Computed values

We ran r2SCAN+rVV10+SOC on the gold germanide Au$_{12}$Ge (Im$\bar{3}$, No. 204) (remark: doubtful) and found that its density of states within about 0.4 eV of the Fermi energy is 0.358 states/eV per atom. When a Bi dopant on a Nb site (next to 3 S and 3 Se) in ordered NbSnS$_{3.5}$Se$_{0.5}$ (P3m1, No. 156) (1 out of 6) is calculated with r2SCAN+D3(BJ), the density of states within about 0.4 eV of the Fermi energy is 0.342 states/eV per atom. We ran PBEsol on Co substituting for Fe in UFe2P2 (I4/mmm) (1 in 10) and found that its substitution energy is 0.09 eV. When a thin film exposing the (100) face of intermetallic SrMg$_{2}$Ag$_{4}$ (thickness ≈ 11 Å, indices referred to the ordered cell, Pd substituted for the outermost Ag) is calculated with LDA, the vacuum work function is 4.03 eV. We ran PET-OMAD-S (machine-learned potential) on Ga3AlSeTe5 (Cm) and found that its bulk modulus K is 25 GPa. We ran r2SCAN on Ga$_{2}$Cs$_{4}$H$_{8}$ClF (I4/mmm, No. 139) and found that its conduction-band effective mass is 0.50 m_0. We ran HISS on a neutral missing Sn atom in intermetallic Y$_{6}$CoSn$_{2}$ (P31m, No. 157) (cell size N$_{atoms}$ = 27) and found that its density of states within about 0.4 eV of the Fermi energy is 0.872 states/eV per atom. When a Tl dopant on an In site in ordered HfIrCoIn$_{0.5}$Ga$_{0.5}$ (P$\bar{4}$m2, No. 115) (1 out of 4) is calculated with PBEsol+DMFT, the maximum dynamically screened moment of a d shell in the paramagnetic state is 0.817 Bohr magnetons and the max. d-shell μ$_{inst}$ is 1.552 Bohr magnetons. When intermetallic MnAl$_{5}$ (P$\bar{6}$2m, No. 189) is calculated with PET-OMat-S (machine-learned potential), the isotropic shear modulus μ (Hill approximation) is 63.77 GPa, the E$_{Hill}$ is 159.4 GPa, the elastic modulus C$_{11}$ is 198.7 GPa, the elastic modulus C$_{12}$ is 59.39 GPa, the elastic modulus C$_{13}$ is 60.82 GPa and the elastic modulus C$_{33}$ is 195.1 GPa. We ran AM05 on the vanadium ruthenium telluride VRu$_{3}$Te$_{6}$ (R$\bar{3}$, No. 148) (remark: doubtful: it includes the strain energy of another functional's geometry) and found that its mixing energy relative to Ru$_{2}$Te$_{3}$ and V$_{2}$Te$_{3}$ in the R$\bar{3}$ structure is -77.29 meV per atom. We ran rVV10 on P substituting for As (site 1 of 3) in ScAs3S6 (P21/m) (1 in 12) (remark: doubtful: the cells may differ in a second way, such as a distortion that only some of them made, so their differences needn't come from the stated change) and found that its substitution energy is 0.21 eV. When substitutional Re on the Fe site in DyFe4Cu3O12 (Im-3, #204) (1 in 8) is calculated with PBEsol, the unit-cell parameter a is 7.150 Å, the average distance from the impurity site to the 6 nearest atoms is 1.914 Å and the volumetric strain based on volume per atom is 2.683 %. We ran HSE06 on a neutral missing Ca atom (next to 9 Ca and 3 La) in intermetallic Ca$_{4}$La (R$\bar{3}$m, No. 166) (Ca-rich environment, 35 atoms per supercell) (remark: doubtful: it includes the strain energy of another functional's geometry) and found that its formation enthalpy is 1.14 eV. We ran r2SCAN on the silver cadmium gallium telluride AgCd$_{2}$GaTe$_{4}$ (Pm, No. 6) and found that its calculated E$_{g}$ is 0.00 eV. We ran OFR2 on a neutral P antisite on the Sb site in ordered Ga$_{0.5}$Al$_{0.5}$P$_{0.5}$Sb$_{0.5}$ (P2/m, No. 10) (supercell size: 32 atoms, reference: pure elements) (remark: doubtful: it includes the strain energy of another functional's geometry) and found that its formation enthalpy is -0.79 eV. We ran SOGGA on a Pb dopant on a Ba site in baryte (barium sulfate) (1 out of 8) and found that its calculated largest gap near E$_{F}$ is 5.088 eV and its calculated energy separation between the highest filled and lowest empty states is 5.088 eV. When a neutral Nb interstitial in francium niobium fluoride Fr$_{2}$NbF$_{6}$ (P$\bar{3}$m1, No. 164) (cell size N$_{atoms}$ = 27) is calculated with r2SCAN, the density of states within about 0.4 eV of the Fermi energy is 0.632 states/eV per atom. When C substituting for N in KTaN2 (I-42d) (1 in 16) is calculated with r2SCAN, the substitution energy is 3.91 eV. We ran HSE03 on the barium strontium rhenium oxide Ba$_{2}$SrReO$_{6}$ (C2/m, No. 12) and found that its density of states within about 0.2 eV of the Fermi energy is 0.494 states/eV per atom. We ran r2SCAN-L on the (010) surface plane of intermetallic CaMg$_{5}$Cu$_{2}$ (Immm, No. 71) (12.3 Å slab) (remark: doubtful: it includes the strain energy of another functional's geometry) and found that its surface energy γ is 0.80 J/m^2. When a neutral Hf vacancy (site 2 of 2) in Hf2InN (R3m) (28-atom cell, from the pure elements) is calculated with r2SCAN+D3(BJ)-ATM, the formation enthalpy is 2.64 eV. We ran MVS on a N dopant on a S site (site 1 of 2) in Y$_{4}$SiSeS$_{2}$ (P2/m, No. 10) (25% N-doped) and found that its density of states within about 0.4 eV of the Fermi energy is 0.283 states/eV per atom. We ran r2SCAN+rVV10+SOC on a neutral interstitial H atom in zirconium tantalum tungsten carbide Zr$_{2}$Ta$_{2}$WC$_{5}$ (C2/m, No. 12) (supercell size: 30 atoms, reference: pure elements) (remark: doubtful: it includes the strain energy of another functional's geometry) and found that its formation enthalpy is 1.53 eV. We ran HSE06 on Ga$_{2}$Al$_{2}$Mn$_{3}$YO$_{12}$ (C2/m, No. 12) (remark: not the ground state) and found that its net magnetic moment μ is 0.60 μ_B/atom.